Simulation summary

Within hybrid DFT (HSE06), wurtzite AlN with Ca on 8.33% of the cation sites and O on 8.33% of the anion sites (zero stress, one Al₄₄Ca₄N₄₄O₄ special quasirandom structure (SQS)) (remark: not checked against measurements) is found to have an a-axis length of 3.159 Å and a c-axis lattice parameter of 4.997 Å.

Zn-Ta co-doped wurtzite AlN with 25% Zn and 12.5% Ta on the cation sites (zero stress, one Al₃₀Zn₁₂Ta₆N₄₈ special quasirandom structure (SQS)) was studied in DFT-PBEsol (remark: not checked against measurements), where its a-axis length equals 3.192 Å and its c-axis lattice parameter equals 5.078 Å.

polar orthorhombic (Pca21) HfO2 with Ce on 6.25% of the cation sites ((001) film at +1% biaxial strain, one quasi-random Hf30Ce2O64 cell) was studied in r²SCAN+rVV10 (remark: not checked against measurements), where its a-axis length equals 5.304 Å, its b-axis lattice parameter equals 5.097 Å and its c-axis lattice parameter equals 5.042 Å.

hexagonal Cd₂Lu (No. 191) was studied in RPBE (remark: the lattice has imaginary phonons at 295 K in one or more functionals), where its unit cell dimension a equals 5.0102 Å and its c-axis lattice parameter equals 3.4183 Å.

hexagonal CGaV₂ (No. 194) was studied in RPBE, where its unit cell dimension a equals 2.9538 Å and its c-axis lattice parameter equals 12.9716 Å. Experimentally, it has a = 2.93, c = 12.84 Å (MAX phase).

vacancy-compensated Ga-doped Pca2₁ ZrO₂, Ga on 6.25% of cation sites and vacancies on 1.56% of O sites ((111) layer biaxially strained by +1%, one Zr₃₀Ga₂O₆₃ quasirandom cell, no configurational averaging) was studied in DFT (LDA) (remark: not checked against measurements), where its a-axis length equals 5.223 Å, its b-axis lattice parameter equals 5.020 Å and its c-axis lattice parameter equals 5.035 Å.

vacancy-compensated Y-doped Pca2₁ HfO₂, Y on 6.25% of cation sites and vacancies on 1.56% of O sites ((001) layer biaxially strained by +1%, one Hf₃₀Y₂O₆₃ quasirandom cell, no configurational averaging) was studied in DFT (r2SCAN) (remark: not checked against measurements), where its a-axis length equals 5.313 Å, its b-axis lattice parameter equals 5.096 Å and its c-axis lattice parameter equals 5.059 Å.

polar orthorhombic (Pca21) Hf0.5Zr0.5O2 with Ti on 6.25% of the cation sites ((001) film at +2% biaxial strain, one quasi-random Hf15Zr15Ti2O64 cell) was studied in DFT (LDA) (remark: not checked against measurements), where its a-axis length equals 5.289 Å, its b-axis lattice parameter equals 5.076 Å and its c-axis lattice parameter equals 4.942 Å.